DFT results

dissociation of TaO2(OH)⁻ into TaO(OH)⁻ and O in the gas phase by ωB97M-V//ωB97X-D3(BJ) (remark: not checked against measurements) => D(0 K) 7.69 eV
gas-phase dissociation GaMe2(PH3)⁺ → GaMe2⁺ + PH3 by ωB97M-V//ωB97X-D3(BJ) (remark: not checked against measurements) => D(0 K) 0.92 eV
gas-phase dissociation Mg(NEtMe)(OH)⁺ → Mg(NEtMe)⁺ (rearranged) + OH by ωB97M-V//ωB97X-D3(BJ) (remark: not checked against measurements) => D(0 K) 4.05 eV
the gas-phase dissociation AlH3(SMe2)⁺ → AlH2(SMe2)⁺ + H by ωB97M-V//ωB97X-D3(BJ) (remark: not checked against measurements) => D(0 K) 0.29 eV
gas-phase dissociation Zn(CH2tBu)Cl⁻ → ZnCl + CH2tBu⁻ by ωB97M-V//ωB97X-D3(BJ) (remark: not checked against measurements) => D(0 K) 3.25 eV
gas-phase dissociation Al(vinyl)Cl2⁻ → Al(vinyl)Cl⁻ + Cl by ωB97M-V//ωB97X-D3(BJ) (remark: not checked against measurements) => D(0 K) 4.21 eV
gas-phase fragmentation of the MoCl3I⁻ anion to I⁻ and neutral MoCl3 by ωB97M-V//ωB97X-D3(BJ) (remark: not checked against measurements) => D(0 K) 2.02 eV
gas-phase fragmentation of precursor ion MnI(CO)2⁺ to product ion MnI(CO)⁺ and neutral CO by ωB97M-V//ωB97X-D3(BJ) (remark: not checked against measurements) => D(0 K) 0.78 eV
the gas-phase dissociation YCl2(NHMe)⁻ → YCl2⁻ + NHMe by ωB97M-V//ωB97X-D3(BJ) (remark: not checked against measurements) => D(0 K) 3.35 eV
gas-phase dissociation MoO2Me⁺ → Mo(O)Me + O⁺ by ωB97M-V//ωB97X-D3(BJ) (remark: not checked against measurements) => D(0 K) 11.51 eV
gas-phase dissociation Te(OH)(OEt)⁻ → Te(OH) + OEt⁻ by ωB97M-V//ωB97X-D3(BJ) (remark: not checked against measurements) => D(0 K) 1.82 eV
gas-phase dissociation BH2(NHMe)⁺ → BH(NHMe) + H⁺ by ωB97M-V//ωB97X-D3(BJ) (remark: not checked against measurements) => D(0 K) 8.29 eV
gas-phase fragmentation of ReO2(NH2)⁺ to O⁺ and neutral ReO(NH2) by ωB97M-V//ωB97X-D3(BJ) (remark: not checked against measurements) => D(0 K) 11.76 eV
gas-phase fragmentation of SiHCl2⁺ to Cl⁺ and neutral SiHCl by ωB97M-V//ωB97X-D3(BJ) (remark: not checked against measurements) => D(0 K) 8.55 eV
the gas-phase dissociation Ge(CH2tBu)Cl3⁻ → GeCl3⁻ + CH2tBu by ωB97M-V//ωB97X-D3(BJ) (remark: not checked against measurements) => D(0 K) 0.67 eV
gas-phase dissociation MgH(OMe)⁺ → Mg(OMe)⁺ + H by ωB97M-V//ωB97X-D3(BJ) (remark: not checked against measurements) => D(0 K) 1.25 eV
gas-phase fragmentation of the Si(O)H(OH)⁻ anion to H⁻ and neutral SiO(OH) by ωB97M-V//ωB97X-D3(BJ) (remark: not checked against measurements) => D(0 K) 3.45 eV
gas-phase dissociation CuCp(C2Me2)⁻ → CuCp⁻ + MeC≡CMe, C2Me2: 2-butyne by ωB97M-V//ωB97X-D3(BJ) (remark: not checked against measurements; a structure keeps a stray imaginary mode; the ion is at best metastable; a dipole-bound anion wouldn't show in this basis) => D(0 K) 0.78 eV
gas-phase dissociation SnCl3(OAc)⁺ (rearranged) → SnCl3⁺ + OAc by ωB97M-V//ωB97X-D3(BJ) (remark: not checked against measurements) => D(0 K) 2.10 eV
dissociation of gaseous ScCl3(AsH3)⁻ into ScCl3⁻ and AsH3 by ωB97M-V//ωB97X-D3(BJ) (remark: not checked against measurements) => D(0 K) 0.08 eV
the gas-phase dissociation InMe2(vinyl)⁻ → InMe(vinyl)⁻ + CH3 by ωB97M-V//ωB97X-D3(BJ) (remark: not checked against measurements) => D(0 K) 1.67 eV
gas-phase dissociation MoO2Cl(NEt2)⁻ → MoO2Cl⁻ + NEt2 by ωB97M-V//ωB97X-D3(BJ) (remark: not checked against measurements; a ground state's spin is unsure) => D(0 K) 2.78 eV
gas-phase dissociation Ge(allyl)2⁻ (rearranged) → Ge(allyl)⁻ + allyl by ωB97M-V//ωB97X-D3(BJ) (remark: not checked against measurements) => D(0 K) 1.87 eV
gas-phase dissociation YEtCl2⁻ (rearranged) → YCl2 + C2H5⁻ by ωB97M-V//ωB97X-D3(BJ) (remark: not checked against measurements) => D(0 K) 4.04 eV